First-principles data

Compound  Symmetry  System  Functional  Remark  Result
MgYAu2  P63/mmc  substitutional Mn on the Mg site (Mn_{Mg}), 1 in 8  DFT (r2SCAN)  -  lattice parameter a 4.629 angstrom; c-axis length 9.041 angstrom; avg. dopant–NN distance (6 neighbors) 2.765 angstrom; relative variation of the volume per atom -0.301 %
Ba3ScHf2O9  P-3m1  -  DFT-PBEsol  -  lattice parameter a 5.878 angstrom; c-axis length 7.207 angstrom
FeVO4  Pnc2  -  DFT (r2SCAN)  not the ground state  lattice parameter a 4.800 angstrom; unit-cell edge length b 4.467 angstrom; c-axis length 5.601 angstrom
NbW2MoS8  P1  substitutional Cr on the W site (Cr_{W}) (site 1 of 2), 1 in 6  r2SCAN+D3(BJ)  -  lattice parameter a 3.210 angstrom; unit-cell edge length b 7.082 angstrom; c-axis length 9.567 angstrom; avg. dopant–NN distance (6 neighbors) 2.329 angstrom; relative variation of the volume per atom -0.786 %
Ag2HfP2  C2/m  -  DFT (r2SCAN)  -  lattice parameter a 6.874 angstrom; unit-cell edge length b 3.970 angstrom; c-axis length 6.726 angstrom; calculated density 8.254 g/cm^3; mean nearest-neighbour (NN) spacing 2.579 angstrom; mean interatomic distance between silver and its 4 nearest neighbouring atoms 2.615 angstrom
MgNi3  P-4m2  -  DFT (r2SCAN)  -  lattice parameter a 4.694 angstrom; c-axis length 6.658 angstrom
NaY2AgSe4  P2/m  -  DFT (r2SCAN)  -  lattice parameter a 7.146 angstrom; unit-cell edge length b 4.132 angstrom; c-axis length 7.149 angstrom
Sc5Ga2Si  Fmmm  -  DFT (r2SCAN)  -  lattice parameter a 10.16 angstrom; unit-cell edge length b 10.16 angstrom; c-axis length 12.56 angstrom